Simulation summary

Compound; System; Functional; Length of the shortest bond between central Co and ligand C [Å]; Longest centre–ligand distance r_max(Co–C) [Å]; Co–N interatomic distance [Å]; Cp(centroid)–Co–N [deg]
gaseous CoCp(py); name: (cyclopentadienyl)(pyridine)cobalt; ωB97X-D3(BJ); 2.118; 2.198; 1.988; 148